Computed values

[PBEsol+SOC] BaIrNiCu [R3m], (11-20) surface, 4.2 Å film: work function = 3.94 eV
[GGA-PBEsol] triclinic Nb₄Ru₅Ir [P1̄, no. 2]: electronic density of states near the Fermi level (within about 0.2 eV) = 0.666 states/eV per atom, shear modulus (VRH average) = 102.7 GPa, aggregate Young's modulus Y (VRH) = 273.0 GPa, isotropic Poisson ratio (VRH) = 0.329, longitudinal wave velocity of the polycrystalline aggregate = 5.864 km/s, polycrystalline transverse sound velocity = 2.961 km/s
[DFT-LDA] tetragonal NiCu₂Al(100) surface [I4/mmm, no. 139], film thickness 7.0 Å: electronic density of states near the Fermi level (within about 0.2 eV) = 0.448 states/eV per atom
[r2SCAN meta-GGA] layered lithium niobite, Ir_Li, 5.56% Ir doping: computed largest gap near E_F = 1.361 eV, computed energy gap between occupied and unoccupied states = 1.361 eV
[HSE06 hybrid DFT] orthorhombic ordered Cd₀.₇₅Zn₀.₂₅S [Amm2, no. 38], Oᵢ (q = 0), 32-site supercell: computed largest gap near E_F = 2.299 eV, computed energy gap between occupied and unoccupied states = 2.299 eV
[revTPSS] hexagonal Ta₂PtAl₃ [P6₃/mmc, no. 194]: enthalpy of formation = -0.62 eV per atom
[r2SCAN meta-GGA] trigonal NiSnSb₂(112̄0) surface [P3m1, no. 156], film thickness 4.1 Å: electronic density of states near the Fermi level (within about 0.2 eV) = 0.689 states/eV per atom
[GGA-PBEsol] triclinic CaSbO₄(100) surface [P1̄, no. 2], film thickness 15.4 Å: surface energy γ = 1.19 J/m²
[MACE-MPA-0 (machine-learned potential)] tetragonal TiVMoCo(110) surface [P4mm, no. 99], film thickness 8.5 Å: surface energy γ = 2.31 J/m²
[MS1] monoclinic BaAgSbSe₃ [P2₁/m, no. 11]: enthalpy of formation = -0.85 eV per atom
[r2SCAN+rVV10] monoclinic Sc₄SeS₃Te₂ [Cm, no. 8]: enthalpy of formation = -1.87 eV per atom
[HSE06 hybrid DFT] monoclinic Cd₄Zn₂S₃Te₃ [Cm, no. 8]: crystallographic density D_x = 5.242 g cm⁻³, mean nearest-neighbor separation = 2.545 Å, unit-cell parameter a = 22.78 Å, b-axis length = 4.254 Å, lattice parameter c = 6.925 Å, angle β between the conventional lattice vectors a and c = 90.13 deg